When the initial uptake of Mo(CO)6 after the inhibitor isopropanol (100 Pa; a layer with a one-molecule gap in each cell wherever it stays) on bare W(110) vs. amorphous Si3N4 (4.3 nm⁻² NH2, 4.3 nm⁻² NH) (precursor at 10 Pa) is calculated with transition-state theory on rev-vdW-DF2//r²SCAN+rVV10 (no better than guessing on published processes) (remark: this method missed its lab check on sticking probabilities; first steps on ideal surfaces, not a film's selectivity; one patch of a glass that a learned potential made; the slab has a lower form; this approach missed its lab check on selectivity; uptake on Si3N4 is rough; uptake on W(110) is rough), the log10 of the uptake rate ratio of W(110) to Si3N4 at 150 °C is 0.7, the log10 of the uptake rate ratio of W(110) to Si3N4 at 250 °C is 0.2 and the log10 of the uptake rate ratio of W(110) to Si3N4 at 350 °C is -0.1.